compound, case, method, remark, result
"a free-standing (10-10) film of 12 cation layers cut from α (corundum, R-3c) Al2O3", "indexed on a 4.8 × 4.8 × 13.0 Å cell, with 2 × (O replaced by 2 F) on each face per 62 Å² cell", r²SCAN+rVV10, not checked against measurements, surface stress along the cell's 4.75 Å edge (positive if tensile) -0.02 N/m; surface stress perpendicular to the cell's 4.75 Å edge (positive if tensile) 1.02 N/m; magnitude of the shear surface stress along the cell's 4.75 Å edge 0.52 N/m
C-type scandium sesquioxide, "N–N defect pair (N_O–N_O), charge state +2, C2 symmetry", RPBE at r²SCAN's lattice, -, bond length N-N (at the defect) 1.275 Å
Cd-substituted perovskite SrZrO3 (1 Cd on Sr sites per 8 formula units), "unstressed, space group Pm", PBEsol, not checked against measurements, "lowest zone-center optical phonon (40-atom cell, no LO-TO splitting) 60 cm-1; highest zone-center optical phonon (40-atom cell, no LO-TO splitting) 778 cm-1"
amorphous Ga2O3, "O atom (bonded to 3 Ga; 2.65 Å from the defect) (the higher in coupling of 2 such) at an O vacancy holding one H (charge +1; as H on metal; the missing O was bonded to 3 Ga; nearest metals Ga at 1.9 Å, Ga at 1.9 Å, Ga at 2.2 Å, Ga at 3.2 Å and Ga at 3.4 Å)", r2SCAN, such values missed their lab check; a learned potential made the glass, quadrupole coupling C_Q of ¹⁷O 7.20 MHz; field-gradient asymmetry η 0.15